| crystal | symmetry | case | measured | theory | result |
|---|---|---|---|---|---|
| O12 P3 Ti1 V1 | #148 | - | - | r2SCAN+U+rVV10 | density ρ 2.96 g cm⁻³; E_compound − E_competing phases 33 meV/atom |
| ordered Mg3As1.5P0.5 | #206 | - | - | r2SCAN | density ρ 2.90 g cm⁻³; E_compound − E_competing phases 3 meV/atom; atomization energy per atom 3.03 eV per atom |
| H1 Li2 N1 | #62 | - | H1 Li2 N1 (anti-fluorite, Fm-3m): density = 1.48 g/cm³ | r2SCAN | density ρ 1.45 g cm⁻³; E_compound − E_competing phases -22 meV/atom; atomization energy per atom 3.15 eV per atom |
| Ge3 Se5 | #164 | - | - | PBEsol | density ρ 5.79 g cm⁻³; E_compound − E_competing phases 38 meV/atom; electronic DOS g(EF) 0.36 per eV per atom |
| As1 Pt15 Ru1 S15 | #1 | - | - | r2SCAN | density ρ 10.72 g cm⁻³; E_compound − E_competing phases 103 meV/atom; atomization energy per atom 4.77 eV per atom |
| Bi1 Se4 Y4 | #87 | - | - | r2SCAN | density ρ 5.76 g cm⁻³; E_compound − E_competing phases 70 meV/atom; atomization energy per atom 5.08 eV per atom; electronic DOS g(EF) 0.29 per eV per atom |
| TiAl2Si | P42/mmc | - | - | r2SCAN | density ρ 3.69 g cm⁻³; E_compound − E_competing phases 34 meV/atom; atomization energy per atom 4.54 eV per atom; electronic DOS g(EF) 0.29 per eV per atom |
| B1 La1 O3 | #198 | - | B1 La1 O3 (high-temperature monoclinic, P21/m): density = 5.12 g/cm³ (X-ray density) | r2SCAN | density ρ 4.67 g cm⁻³; atomization energy per atom 6.96 eV per atom |
| NbWO5 | C2/m | - | - | r2SCAN+U | density ρ 6.12 g cm⁻³; E_compound − E_competing phases 23 meV/atom |
| Al15 As31 Ga16 Si2 | #1 | - | - | r2SCAN | density ρ 4.45 g cm⁻³; E_compound − E_competing phases 17 meV/atom; atomization energy per atom 3.59 eV per atom |
| B2 Fe5 Ga2 | #64 | - | - | r2SCAN | density ρ 7.50 g cm⁻³; E_compound − E_competing phases 74 meV/atom; atomization energy per atom 4.72 eV per atom; electronic DOS g(EF) 0.42 per eV per atom |
| Mg2 Mo3 N10 Si2 Ta2 | #156 | - | - | r2SCAN | density ρ 7.59 g cm⁻³; E_compound − E_competing phases 44 meV/atom; atomization energy per atom 6.01 eV per atom; electronic DOS g(EF) 0.13 per eV per atom |
| Cl1 F32 K15 N16 O16 | #1 | - | - | r2SCANh | density ρ 2.24 g cm⁻³; E_compound − E_competing phases 17 meV/atom |
| Ba1 Hf1 O6 W2 | #38 | - | - | r2SCAN | density ρ 8.86 g cm⁻³; E_compound − E_competing phases 231 meV/atom; atomization energy per atom 6.77 eV per atom |
| Bi2 O3 | #12 | nonmagnetic calculation | Bi2 O3 (P21/c): cohesive energy = 1735.6 kJ/mol (298 K, enthalpy of atomisation at 298.15 K); Bi2 O3 (α (bismite), P21/c): density = 9.371 g/cm³ (X-ray) | r2SCAN | density ρ 8.61 g cm⁻³; atomization energy per atom 3.87 eV per atom |
| Be1 O4 Zn3 | #31 | - | - | r2SCAN+rVV10 | density ρ 5.43 g cm⁻³; E_compound − E_competing phases 20 meV/atom; atomization energy per atom 4.50 eV per atom |
| LiSr2Zn2GaN4 | Cm | - | - | r2SCAN | density ρ 5.51 g cm⁻³; E_compound − E_competing phases 46 meV/atom; atomization energy per atom 3.57 eV per atom |
| Li17 N17 Zr9 | #160 | - | - | r2SCAN | density ρ 4.30 g cm⁻³; E_compound − E_competing phases 45 meV/atom; atomization energy per atom 4.97 eV per atom |
| Hf5 N6 Rb1 | #194 | - | - | r2SCAN | density ρ 11.33 g cm⁻³; atomization energy per atom 6.82 eV per atom; electronic DOS g(EF) 0.157 per eV per atom |
| Li2 O3 Pb1 | #15 | - | - | r2SCAN | density ρ 6.97 g cm⁻³; E_compound − E_competing phases -36 meV/atom; atomization energy per atom 4.00 eV per atom |
| N7 Sc4 Ta2 | #139 | - | - | r2SCAN+rVV10 | density ρ 7.17 g cm⁻³; E_compound − E_competing phases 116 meV/atom; atomization energy per atom 6.97 eV per atom; electronic DOS g(EF) 0.11 per eV per atom |
| Cd1 F6 Mg2 | #162 | - | - | PBEsol | density ρ 4.14 g cm⁻³ |
| Bi1 Ca1 Cl1 O2 | #63 | - | - | r2SCAN+rVV10 | density ρ 5.78 g cm⁻³; E_compound − E_competing phases 16 meV/atom; atomization energy per atom 4.63 eV per atom |
| Ir1 O1 Ti3 | #63 | - | - | r2SCAN | density ρ 8.71 g cm⁻³; E_compound − E_competing phases 0 meV/atom; atomization energy per atom 6.39 eV per atom; electronic DOS g(EF) 0.66 per eV per atom |